[PBE0-D3(BJ)//ωB97X-D3(BJ)] abstraction reaction MoOF₄ + CH₃ → MoOF₃ + CH₃F in the gas phase (remark: the same calculation in ωB97M-V missed its lab check on transition metals' reaction enthalpies): reaction enthalpy at 298 K = -33.3 kJ/mol
[CCSD(T)//PBE0-D3(BJ)] the gas-phase reaction Ga(iBu)3 → GaH(iBu)2 + Me2C=CH2 (remark: not checked against measurements): reaction enthalpy at 298 K = 99.5 kJ/mol
[r2SCAN-D4//ωB97X-D3(BJ)] the gas-phase ligand exchange Si(CH3)4 + BH3 → SiH(CH3)3 + BH2CH3 (remark: not checked against measurements): reaction enthalpy at 298 K = -12.6 kJ/mol
[PBE0-D3(BJ)] gas-phase reaction Nb(NEt2)5 + NH3 → Nb(NH2)(NEt2)4 + HNEt2 (remark: not checked against measurements): reaction enthalpy at 298 K = -18.2 kJ/mol, reaction entropy at 298 K and 1 bar = 62 J/(mol K)
[optB88-vdW//PBE0-D3(BJ)] gas-phase reaction Al(CH3CH(CH2)CH3)2(CH3) → AlH(CH3CH(CH2)CH3)(CH3) + CH3C(CH2)CH3 (remark: the same calculation in ωB97M-V missed its lab check): reaction enthalpy at 298 K = 92.8 kJ/mol
[r2SCAN-D4//PBE0-D3(BJ)] gas-phase reaction TaCl4(NHtBu) → TaCl4(NH2) + Me2C=CH2 (remark: not checked against measurements): reaction enthalpy at 298 K = 58.8 kJ/mol
[ωB97M-V//ωB97X-D3(BJ) (ωB97X-V for some structures)] gas-phase addition MoO2(acac)2 + H2 → Mo(acac)2(OH)2, acac: acetylacetonate (remark: not checked against measurements): reaction enthalpy at 298 K = -63.5 kJ/mol, Gibbs energy of reaction at 100 °C and 1 bar = -26.2 kJ/mol, Gibbs energy of reaction at 200 °C and 1 bar = -15.9 kJ/mol, Gibbs energy of reaction at 300 °C and 1 bar = -5.6 kJ/mol, Gibbs energy of reaction at 400 °C and 1 bar = 4.6 kJ/mol
[rev-vdW-DF2//PBE0-D3(BJ)] the gas-phase reaction Rh(Me-amd)(CO)2 → Rh(Me-amd)(CO) + CO, Me-amd: N,N'-dimethylacetamidinate (remark: not checked against measurements): reaction enthalpy at 298 K = 231.9 kJ/mol
[ωB97M-V//ωB97X-D3(BJ)] homogeneous gas reaction in which SiCl(CH₃)₃ and BH₃ swap ligands to yield SiHCl(CH₃)₂ and BH₂CH₃ (remark: not checked against measurements): reaction enthalpy at 298 K = -2.9 kJ/mol, Gibbs energy of reaction at 100 °C and 1 bar = -15.1 kJ/mol, Gibbs energy of reaction at 200 °C and 1 bar = -18.2 kJ/mol, Gibbs energy of reaction at 300 °C and 1 bar = -21.2 kJ/mol, Gibbs energy of reaction at 400 °C and 1 bar = -24.2 kJ/mol
[PBE0-D3(BJ)] gas-phase reaction Al(CH3CH(CH2)CH3)3 → Al(CH3CH(CH2)CH3)2(CH3CHCH2) + CH3 (remark: not checked against measurements): reaction enthalpy at 298 K = 307.1 kJ/mol, reaction entropy at 298 K and 1 bar = 183 J/(mol K)
[r2SCAN+rVV10//PBE0-D3(BJ)] gas-phase reaction Al(CH3CH(CH3)O)(N(CH3)2)2 → AlH(N(CH3)2)2 + CH3C(CH3)O (remark: not checked against measurements): reaction enthalpy at 298 K = 176.3 kJ/mol
[PBE0-D3(BJ)] the gas-phase reaction Rh(MeCp)(CO)2 + H2 → RhH(CO)2 + MeCpH (remark: not checked against measurements): reaction enthalpy at 298 K = 172.2 kJ/mol, reaction entropy at 298 K and 1 bar = 77 J/(mol K)
[ωB97M-V//ωB97X-D3(BJ)] formation of PtH(CH₃)₂I from Pt(CH₃)₂ and HI by gas-phase oxidative addition (remark: this method missed its lab check on transition metals' reaction enthalpies): reaction enthalpy at 298 K = -122.7 kJ/mol, Gibbs energy of reaction at 100 °C and 1 bar = -72.0 kJ/mol, Gibbs energy of reaction at 200 °C and 1 bar = -57.8 kJ/mol, Gibbs energy of reaction at 300 °C and 1 bar = -43.6 kJ/mol, Gibbs energy of reaction at 400 °C and 1 bar = -29.4 kJ/mol
[ωB97M(2)//PBE0-D3(BJ)] gas-phase reaction SiH2(NEt2)2 → SiH(NEt2) + HNEt2 (remark: not checked against measurements): reaction enthalpy at 298 K = 202.5 kJ/mol
[r2SCAN-D4//ωB97X-D3(BJ)] the gas-phase reaction Si(CH3)3(OCH3) + SiF(OSiH3)3 → SiF(CH3)3 + Si(OCH3)(OSiH3)3, second reactant: a molecular model of a fluoride; surface modeled: silica (remark: not checked against measurements): reaction enthalpy at 298 K = -13.3 kJ/mol
[CCSD(T)//PBE0-D3(BJ)] the gas-phase reaction La(NEt2)3 + H2O → La(NEt2)2(OH) + HNEt2 (remark: not checked against measurements): reaction enthalpy at 298 K = -65.8 kJ/mol
[r2SCAN-D4//ωB97X-D3(BJ)] gas-phase conversion of HfI₄ to Hf(NH₂NH)I₃ via protonolysis by N₂H₄ with release of HI (remark: the same calculation in ωB97M-V missed its lab check on transition metals' reaction enthalpies): reaction enthalpy at 298 K = -1.5 kJ/mol
[ωB97M-V//PBE0-D3(BJ)] gas-phase reaction GeCl3(NiPr2) → GeHCl3 + iPrN=CMe2 (remark: not checked against measurements): reaction enthalpy at 298 K = 90.5 kJ/mol, Gibbs energy of reaction at 298 K and 1 bar = 34 kJ/mol, Gibbs energy of reaction at 500 K and 1 bar = -6 kJ/mol, Gibbs energy of reaction at 700 K and 1 bar = -45 kJ/mol
[ωB97M-V//PBE0-D3(BJ)] gas-phase reaction W(O)HBr3 → WOBr2 + HBr (remark: not checked against measurements; a ground state's spin is unsure): reaction enthalpy at 298 K = 138.4 kJ/mol, Gibbs energy of reaction at 298 K and 1 bar = 90 kJ/mol, Gibbs energy of reaction at 500 K and 1 bar = 57 kJ/mol, Gibbs energy of reaction at 700 K and 1 bar = 25 kJ/mol
[ωB97M-V//ωB97X-D3(BJ)] gas-phase ligand exchange MoH2Cp2 + Al(C2H5)3 → MoH(C2H5)Cp2 + AlH(C2H5)2 (remark: not checked against measurements): reaction enthalpy at 298 K = 67.6 kJ/mol, Gibbs energy of reaction at 100 °C and 1 bar = 69.5 kJ/mol, Gibbs energy of reaction at 200 °C and 1 bar = 69.3 kJ/mol, Gibbs energy of reaction at 300 °C and 1 bar = 69.0 kJ/mol, Gibbs energy of reaction at 400 °C and 1 bar = 68.6 kJ/mol
[PBE0-D3(BJ)//ωB97X-D3(BJ)] the gas-phase reaction SiCl(CH3)3 + cyclo[OSiH2OSiH2OSiH2OSiH2] → Si(CH3)3(OSiH2OSiH2OSiH2OSiH2Cl), second reactant: a molecular model of a siloxane ring of four Si; surface modeled: silica (remark: not checked against measurements): reaction enthalpy at 298 K = -9.9 kJ/mol
[PW6B95-D3(BJ)//ωB97X-D3(BJ)] homogeneous gas reaction in which SiH₃N(CH₃)₂ and Al(CH₃)₂Cl swap ligands to yield SiH₂ClN(CH₃)₂ and AlH(CH₃)₂ (remark: not checked against measurements): reaction enthalpy at 298 K = 59.0 kJ/mol
[PBE0-D3(BJ)//ωB97X-D3(BJ)] gas-phase silylation Rh(hfac)(CO)2 + SiH4 → Rh(SiH3)(CO)2 + Hhfac, Hhfac: hexafluoroacetylacetone (enol), hfac: hexafluoroacetylacetonate (remark: not checked against measurements): reaction enthalpy at 298 K = 101.1 kJ/mol
[RPBE//PBE0-D3(BJ)] the gas-phase reaction SiH2F2 → SiHF2 + H (remark: not checked against measurements): reaction enthalpy at 298 K = 364.8 kJ/mol
[rev-vdW-DF2//PBE0-D3(BJ)] the gas-phase reaction C2H2 → CHC + H: reaction enthalpy at 298 K = 561.7 kJ/mol
[PBE0-D3(BJ)] gas-phase reaction NiI2 + SiH4 → NiHI + SiH3I (remark: not checked against measurements): reaction enthalpy at 298 K = 91.6 kJ/mol, reaction entropy at 298 K and 1 bar = 35 J/(mol K)
[PW6B95-D3(BJ)//ωB97X-D3(BJ)] gas-phase reaction Al(CH3CH(CH3)O)(CH3)2 + SiH3OH → Al(CH3CH(CH3)O)(OSiH3)(CH3) + CH4, second reactant: a molecular model of a lone silanol, in its smallest model; surface modeled: silica (remark: not checked against measurements): reaction enthalpy at 298 K = -172.2 kJ/mol
[r2SCAN+rVV10//PBE0-D3(BJ)] gas-phase reaction SiF4 → SiF3 + F: reaction enthalpy at 298 K = 671.9 kJ/mol
[ωB97M-V//PBE0-D3(BJ)] gas-phase reaction SiMeCl3 + HF → SiMeFCl2 + HCl: reaction enthalpy at 298 K = -49.8 kJ/mol, Gibbs energy of reaction at 298 K and 1 bar = -53 kJ/mol, Gibbs energy of reaction at 500 K and 1 bar = -55 kJ/mol, Gibbs energy of reaction at 700 K and 1 bar = -57 kJ/mol
[PW6B95-D3(BJ)//ωB97X-D3(BJ)] gas-phase addition reaction of MoO₂Cl₂ with H₂ giving Mo(OH)₂Cl₂ (remark: not checked against measurements): reaction enthalpy at 298 K = 13.1 kJ/mol
[ωB97M-V//PBE0-D3(BJ)] the gas-phase reaction MoF4 → MoF3 + F: reaction enthalpy at 298 K = 435.5 kJ/mol
[rev-vdW-DF2//PBE0-D3(BJ)] gas-phase reaction Al(hfac)I2 → AlI2 + hfac, hfac: hexafluoroacetylacetonate (remark: not checked against measurements): reaction enthalpy at 298 K = 521.0 kJ/mol